Calculated properties

- tetragonal CaCuPtGe2 (space group I-4m2, #119), (100) slab, 4.2 Å slab: HSE12+SOC work function 3.8 eV
- monoclinic ordered LiBr0.5I0.5 (space group Cm, #8), (010) slab, 10.8 Å slab: HSE06 hybrid DFT calculated band gap 5.5 eV
- zinc-blende GaN, Cr_Ga defect, 12.5% Cr doping: DFT (PBEsol) (remark: doubtful) calculated widest gap near the Fermi level 0.949 eV; vs measured: undoped GaN (zincblende, F-43m): band gap 3.23 eV (298 K)
- monoclinic Cu2CdSnSe3Te (space group Cm, #8): CAM-B3LYP calculated gap between filled and empty levels 3.016 eV